{"formula": "ZrGeO3", "sg": "R-3, No. 148", "xc": "HSE06+D3", "calculated band gap [eV]": 2.89}
{"formula": "Mg3CdS4", "sg": "P-43m", "xc": "HSE06", "calculated band gap [eV]": 3.77}
{"formula": "Li2MgSi", "sg": "P-43m, No. 215", "xc": "HSE06", "calculated band gap [eV]": 0.49}
{"formula": "Pb7TiO16", "sg": "Immm, No. 71", "xc": "HSE06", "calculated band gap [eV]": 1.02}